Formula	Symmetry	System	measured	Method	Remark	Result
YMnAl2	Cmcm	-	-	HSE12s	-	density of states within about 0.2 eV of the Fermi level 0.376 states/eV per atom; spin polarisation near the Fermi level -5.11 %; largest spin moment on one atom 4.497 μB
C4HfNbTa2	No. 10	-	-	WC	-	density of states within about 0.2 eV of the Fermi level 0.330 states/eV per atom
Cd4Hg3S6Se	No. 160	under 2 GPa pressure	-	HISS+SOC	-	calculated smallest direct gap 0.969 eV
Ga3InN4	No. 38	biaxially strained by -1% in the (001) plane	-	r²SCAN	-	longest distance from In to its first shell of neighbours 2.113 Å; strain normal to the (001) plane 1.124 %
half-Heusler AlLiSn	-	-	-	LDA	without LO-TO splitting	top optical phonon 287 cm-1
Sr2AgAuCu2Si4	C222	-	-	MS1	-	density of states within about 0.2 eV of the Fermi level 0.297 states/eV per atom
Cu2Mo	No. 139	-	-	r²SCAN	without LO-TO splitting	top optical phonon 233 cm-1
GaNb5	No. 10	+1.5% strain along [100], no Poisson relaxation	-	PBEsol	doubtful: it relaxed to a cell whose proportions differ from the given one's by over 8%	lowest optical phonon at the zone centre (negative if imaginary) 90.86 cm⁻¹
TiO2 (titania)	No. 33	uniaxial strain ε = +1% along [010]	-	PBEsol	-	longest distance from O to its first shell of neighbours 1.805 Å; mean transverse strain -0.439 %
Br4CsGeRb	No. 107	biaxially strained by -2% in the (110) plane	-	r2SCAN+D3(BJ)-ATM	-	lowest optical phonon at the zone centre (negative if imaginary) -35.37 cm⁻¹
B2Co3Y	No. 191	-	-	HSE06	-	lowest optical phonon at the zone centre (negative if imaginary) 173.2 cm⁻¹
CoPSe (cobalt phosphoselenide)	No. 198	-	-	PBEsol	-	highest zone-centre vibration of the computed cell 391.9 cm⁻¹
Ir7Rh	No. 225	-	-	r²SCAN	-	volume 14.1 Å³/atom
NbPt3Ru6Ta2	No. 12	under 4 GPa pressure	-	HSEsol	-	density of states within about 0.4 eV of the Fermi level 0.458 states/eV per atom
Al2Mn	No. 123	-	-	HSE03	-	density of states within about 0.4 eV of the Fermi level 0.376 states/eV per atom; spin polarisation near the Fermi level -18.05 %; largest spin moment on one atom 3.580 μB
CdSe (cadmium(II) selenide)	No. 194	-	CdSe (phase not stated): band gap 1.74 eV (bulk material)	HSE06	-	calculated band gap 0.82 eV